With DD-PBE0 on HSE06 geometries, we obtain for a substitutional Ir impurity at the Zr site in monoclinic zirconium(IV) oxide (charge +3, spin 2, about C1 symmetry, nucleus: Zr with 7 O at 2.04 to 2.26 Å, 3.23 Å from the atom with the most spin) (remark: hardly checked against measurements for such a metal; the isotropic part is numerically unsure by about 3 MHz; the isotropic part lacks core polarization) an isotropic ⁹¹Zr hyperfine coupling a of -4.75 MHz.
Calculations on an added N atom (bonded to 1 O at 1.50 Å, 1 Si at 1.74 Å and 1 In at 2.12 Å; 1.6 Å into the amorphous SiO2 from the interface) at an O vacancy with added N (charge +1; 1.6 Å into the amorphous SiO2 from the interface) in a stack of amorphous SiO2 on amorphous InGaZnO4 (model 2) with PBEsol ΔSCF on HSE06 geometries (remark: atoms' shifts narrowly missed their lab check; one small model of the interface; a final state kept from drawing electrons into an empty level) yield a core-level N 1s binding energy (from the valence band maximum of amorphous InGaZnO4, calibrated to one measured line) of 397.90 eV.
With HSE06, we obtain for interstitial H near the SiO2/Si0.75Ge0.25(001) interface, with the Si0.75Ge0.25 strained to Si (within amorphous SiO2, 0.9 Å off interface 2, attached to 1 O in charge state q = +1, to 1 Si in charge state q = -1) (remark: one site in one model; its rebonding leaves an atom further out short of a bond; this method missed its lab check; includes rebonding) a vertical level above valence band of Si0.75Ge0.25 (charge 0 to +1) of -0.03 eV, a relaxation energy after the vertical transition (charge 0 to +1) of 0.63 eV and a mass-weighted displacement ΔQ between the charge states (+1/0) of 7.4 amu^½ Å.
With LAK on r²SCAN geometries, we obtain for heavily doped β-Ga2O3 (C2/m) in which Bi occupies 1.67% of the Ga positions (N_Bi = 6.3×10²⁰ cm⁻³) (neutral dopant in a periodic supercell, site coordinated by 6 O, undoped r2SCAN lattice parameters, without SOC) (remark: not checked against measurements; other states lie between the host-like edges) a calculated change in the band gap on doping (between the host-like band edges) of 0.174 eV.
With RPBE on r²SCAN geometries, we obtain for Cr on Ta's site in TaSi2 (P6222) a magnetic moment of Cr of 0.54 μB.
With LDA, we obtain for a perovskite superlattice with SrTiO3 and SrZrO3 layered parallel to the (001) plane (2:2 layering, zero stress, Pmc21, pc axes labelled a ≤ b) (remark: the same calculation in PBEsol on the r2SCAN+rVV10 structure missed its lab check) an optical permittivity along a of 5.11, an optical permittivity along b of 5.11 and an optical permittivity along c of 5.23.
Calculations on an O-decorated N vacancy near the SiO2/Si3N4 interface (within non-crystalline Si3N4, 1.8 Å from interface no. 1) with HISS (remark: one site in one model; the defect moves or rebonds away from this site; not checked against measurements) yield a passivation reaction energy (negative if exothermic) exchanging atoms with O2 molecules (Fermi level at mid-gap of amorphous Si3N4) of -5.35 eV and a passivation reaction energy (negative if exothermic) from H2O, releasing H2 (Fermi level at mid-gap of amorphous Si3N4) of -2.59 eV.
Calculations on Ti at the [1-10]-tilt Σ3 (111) symmetric grain boundary in bcc W (occupying W lattice sites, 2.87 solutes per nm²) with PBEsol + spin-orbit coupling + Landauer transport (remark: the same calculation in r2SCAN missed its lab check on pure metals' clean boundaries; the solute hardly binds there; the solute's site lies off the boundary plane; the functionals differ widely on the added resistance; may not be converged) yield a specific resistance added to the clean boundary's of 0.15 fΩ m², a specific resistance of 1.59 fΩ m², a mean electron reflection probability of 55.8 % and a Landauer conductance per area of 0.3505 ×10¹⁵ S/m².